Calculated properties

orthorhombic Na$_2$CdBr$_3$Cl in #38; DFT-LDA; Na$_2$CdBr$_4$–Na$_2$CdCl$_4$ mixing energy (Cmmm endmembers as reference): 5.748 meV atom⁻¹